DFT results

At the HSEsol level, Ga on Al's site in α-Al2O3 in R-3c (in its lowest form at each charge) (remark: not checked against measurements) shows a transition level above valence band (+1/0) of 0.11 eV, a pressure coefficient of the transition level's height above the valence band (+1/0) of -10 meV/GPa and a pressure coefficient of the transition level's depth below the conduction band (+1/0) of 59 meV/GPa. According to rev-vdW-DF2, an adatom of H on free-standing monolayer WSe2 (2H) under 4% biaxial tension (remark: depends on the cell's size; the same atoms are lower as another defect; such values missed their lab check) has a transition level above valence band (+1/0) of 0.60 eV, a transition level below conduction band (+1/0) of 0.49 eV, a transition level relative to the vacuum level (+1/0) of -4.82 eV, a transition level above valence band (0/-1) of 1.26 eV, a transition level below conduction band (0/-1) of -0.17 eV and a transition level relative to the vacuum level (0/-1) of -4.16 eV. At the DFT-HSE06 level, Si on Hf's site in monoclinic HfO2 in P21/c (in its lowest form at each charge) (remark: not checked against measurements) shows a transition level above valence band (+1/0) of 0.69 eV, a pressure coefficient of the transition level's height above the valence band (+1/0) of 20 meV/GPa and a pressure coefficient of the transition level's depth below the conduction band (+1/0) of -20 meV/GPa. At the r2SCAN with HSE06 band edges level, a Sb_Zr center in ordered Hf0.5Zr0.5O2 in P-1 (ordered alloy) (remark: the host's gap may be too narrow; this method missed its lab check) shows a transition level above valence band (+1/-1) of 3.12 eV and a transition level below conduction band (+1/-1) of 2.26 eV. At the r2SCAN with HSE06 band edges + a hydrogenic model with r2SCAN's band mass level, a Zn_i center in tetragonal rutile tin dioxide (remark: a lower state may be missing; the host's gap may be too narrow) shows a transition level above valence band (+2/+1) of 2.75 eV, a transition level below conduction band (+2/+1) of 0.10 eV, a transition level above valence band (+1/0) of 2.83 eV and a transition level below conduction band (+1/0) of 0.02 eV. At the DD-RSH-CAM level, a N_O center in α-gallium oxide in R-3c (remark: an unsure finite-size correction; the host's gap may be too wide; this method missed its lab check) shows a transition level above valence band (+5/+3) of 2.53 eV and a transition level below conduction band (+5/+3) of 3.38 eV. At the r2SCAN+rVV10 with HSE06 band edges level, interstitial O in ZnTe in F-43m (remark: a lower state may be missing; spin-orbit coupling matters here, and is left out) shows a transition level above valence band (0/-2) of 1.22 eV and a transition level below conduction band (0/-2) of 1.10 eV. At the DD-PBE0 on r2SCAN geometries level, an extra Ru atom in amorphous Si2N2O (mean over cells' lowest sites) (remark: not checked against measurements; a learned potential made the glass; the guest binds to a flaw of the glass in some cells) shows a transition level above valence band (+3/+2) of 0.12 eV, a transition level above valence band (+2/+1) of 1.62 eV, a transition level above valence band (+1/0) of 2.17 eV and a transition level above valence band (0/-1) of 3.17 eV. According to DFT-r2SCAN, Ir on Si's site in β-Si3N4 in P63/m (net spin 0 μB at charge +1 and 1 μB at charge 0) (remark: this method missed its lab check) has a transition level above valence band (+1/0) of 1.16 eV and a transition level below conduction band (+1/0) of 3.83 eV. According to DFT-r2SCAN, vanadium (V, which isn't a vacancy) on La's site in hexagonal La2O3 in P-3m1 (in its lowest form at each charge) (remark: not checked against measurements) has a transition level above valence band (+1/0) of 2.56 eV, a pressure coefficient of the transition level's height above the valence band (+1/0) of -19 meV/GPa and a pressure coefficient of the transition level's depth below the conduction band (+1/0) of 21 meV/GPa. At the DFT-HSE06 level, a Ru_Zr center in monoclinic zirconia in P2_1/c (remark: less sure for a partly filled d or f shell; the host's gap may be too narrow) shows a transition level above valence band (+2/+1) of 0.52 eV, a transition level below conduction band (+2/+1) of 4.74 eV, a transition level above valence band (+1/0) of 1.93 eV, a transition level below conduction band (+1/0) of 3.34 eV, a transition level above valence band (0/-1) of 2.75 eV and a transition level below conduction band (0/-1) of 2.52 eV. According to rev-vdW-DF2, P on S's site beside a vacancy of S across the layer in free-standing monolayer 2H-WS2 (remark: such values missed their lab check) has a transition level above valence band (+1/0) of -0.20 eV, a transition level below conduction band (+1/0) of 2.07 eV, a transition level relative to the vacuum level (+1/0) of -6.13 eV, a transition level above valence band (0/-1) of 0.69 eV, a transition level below conduction band (0/-1) of 1.18 eV and a transition level relative to the vacuum level (0/-1) of -5.24 eV. At the DD-RSH-CAM level, a F_i center in diamond cubic silicon (remark: a lower state may be missing; this method missed its lab check) shows a transition level above valence band (+1/-1) of 0.84 eV and a transition level below conduction band (+1/-1) of 0.24 eV. According to DD-RSH-CAM, As on O's site in rutile TiO2 in P42/mnm (remark: an unsure finite-size correction; this method missed its lab check) has a transition level above valence band (+5/+4) of 3.45 eV and a transition level below conduction band (+5/+4) of 0.63 eV. According to DFT-HSE06, Se_Mo in free-standing monolayer Janus 2H-MoSSe (remark: such values missed their lab check) has a transition level above valence band (-1/-2) of 2.51 eV, a transition level below conduction band (-1/-2) of -0.41 eV and a transition level relative to the vacuum level (-1/-2) of -3.56 eV. At the DFT-HSE06 level, a N_O center in tetragonal lead titanate (2c Wyckoff site, 2 Ti neighbors, mean distance 1.97 Å) (remark: the host's gap is unsure; not checked against measurements) shows a transition level above valence band (+3/+2) of 0.39 eV, a transition level below conduction band (+3/+2) of 2.75 eV, a transition level above valence band (+2/-1) of 0.80 eV and a transition level below conduction band (+2/-1) of 2.34 eV. According to DD-r2SCAN, H_i–H_i in C-type scandium oxide (most favourable atomic arrangement for each defect charge) (remark: the pair may not be bound; not checked against measurements) has a transition level above valence band (+2/0) of 3.92 eV, a pressure coefficient of the transition level's height above the valence band (+2/0) of -4 meV/GPa and a pressure coefficient of the transition level's depth below the conduction band (+2/0) of 12 meV/GPa. According to rev-vdW-DF2, substitutional Si on the Mo site in freestanding 2H-MoSe2 monolayer (remark: such values missed their lab check) has a transition level above valence band (-1/-2) of 1.62 eV, a transition level below conduction band (-1/-2) of -0.12 eV and a transition level relative to the vacuum level (-1/-2) of -3.92 eV. According to DFT-HSE06, a H_i center in zincblende boron nitride (remark: a charge may not be stable; the host's gap may be too narrow; not checked against measurements) has a transition level above valence band (+1/0) of 3.92 eV, a transition level below conduction band (+1/0) of 1.87 eV, a transition level above valence band (0/-1) of 3.93 eV and a transition level below conduction band (0/-1) of 1.86 eV. At the DD-PBE0 on r2SCAN geometries level, an added In atom in a-SiOCN (11% H) (most stable site in each amorphous cell, cell-averaged) (remark: not checked against measurements; the glass is a bond-switching model) shows a transition level above valence band (+1/0) of 4.74 eV. According to DFT-HSE06, a Cu_i center in alpha-quartz germanium dioxide (remark: a lower state may be missing; a less sure level; may be too deep; less sure for a partly filled d or f shell; the host's gap may be too narrow; this method missed its lab check) has a transition level above valence band (+1/0) of 5.62 eV and a transition level below conduction band (+1/0) of 0.24 eV. At the DD-RSH-CAM + a hydrogenic model with r2SCAN's band mass level, a Na_i center in wurtzite cadmium selenide (remark: a lower state may be missing; spin-orbit coupling matters here, and is left out; this method missed its lab check) shows a transition level above valence band (+1/0) of 2.09 eV and a transition level below conduction band (+1/0) of 0.02 eV. According to r2SCAN+rVV10, Re on Mo's site beside an adatom of H in free-standing monolayer 2H-MoTe2 (remark: the same atoms are lower as another defect; such values missed their lab check) has a transition level above valence band (0/-1) of 1.11 eV, a transition level below conduction band (0/-1) of 0.06 eV and a transition level relative to the vacuum level (0/-1) of -3.96 eV. At the r2SCAN with HSE06 band edges level, a Cl_i center in tantalum(V) nitride in Cmcm (remark: a lower state may be missing) shows a transition level above valence band (+1/-1) of 0.82 eV and a transition level below conduction band (+1/-1) of 1.45 eV. At the dielectric-dependent range-separated hybrid r2SCAN level, a vanadium atom replacing one molybdenum atom in a freestanding 2H-phase MoS2 monolayer biaxially stretched by 4% (remark: depends on the cell's size; a charge is only barely stable; such values missed their lab check) shows a transition level above valence band (+1/0) of 0.02 eV, a transition level below conduction band (+1/0) of 1.74 eV and a transition level relative to the vacuum level (+1/0) of -6.35 eV. According to DFT-HSE06, an As_In center in zincblende indium phosphide in F-43m (most favourable atomic arrangement for each defect charge) has a transition level above valence band (+2/+1) of 0.62 eV, a pressure coefficient of the transition level's height above the valence band (+2/+1) of 13 meV/GPa and a pressure coefficient of the transition level's depth below the conduction band (+2/+1) of 76 meV/GPa. According to DFT-HSE06, a Rh_Zn center in wurtzite zinc oxide (overall spin moment 1 μB when the defect charge is +2, 2 μB when it is +1) has a transition level above valence band (+2/+1) of 0.76 eV and a transition level below conduction band (+2/+1) of 1.78 eV. According to G0W0 from r2SCAN + r2SCAN relaxation energies, a N_i center in YAG (YAG) in Ia-3d (remark: a lower state may be missing; an unsure finite-size correction; the host's gap may be too narrow; not converged with the cell's size; not checked against measurements) has a transition level above valence band (+3/+2) of 1.64 eV. At the DFT-HSE06 level, a Ti_i center in 4H-silicon carbide (overall spin moment 3 μB when the defect charge is +1, 2 μB when it is 0) (remark: the spin is unsure) shows a transition level above valence band (+1/0) of 2.80 eV and a transition level below conduction band (+1/0) of 0.34 eV. At the DD-r2SCAN level, a vacancy of In next to a vacancy of O in InGaZnO4 in P2/m (with its cations ordered, in its lowest form at each charge) (remark: not checked against measurements) shows a transition level above valence band (0/-1) of 1.77 eV, a pressure coefficient of the transition level's height above the valence band (0/-1) of -9 meV/GPa and a pressure coefficient of the transition level's depth below the conduction band (0/-1) of 32 meV/GPa. According to DD-r2SCAN, a Vac_La center in rhombohedral lanthanum aluminate (most favourable atomic arrangement for each defect charge) (remark: not checked against measurements) has a transition level above valence band (-1/-2) of 1.11 eV. At the r2SCAN+rVV10 level, chlorine atom replacing sulfur in a free-standing 1T-HfS2 monolayer (remark: a shallow level, mostly set by the cell's size; depends on the cell's size; such values missed their lab check) shows a transition level above valence band (+1/0) of 1.39 eV, a transition level below conduction band (+1/0) of 0.23 eV and a transition level relative to the vacuum level (+1/0) of -5.32 eV.